Computed values

Fe1 Ni1 Pt2 (#123), Cd-for-Ni substitution, 12.5% Cd
functional: PBEsol+DMFT
largest persistent d-electron local moment in the paramagnet: 2.832 μB
maximum instantaneous local moment of a d shell: 2.983 μB